Calculated properties

PBEsol predicts that wolfram (W) has a DOS near E$_{F}$ (about ±0.2 eV) of 0.452 states/eV per atom and a mean magnitude of the group velocity on the Fermi surface of 8.252 10⁵ m/s.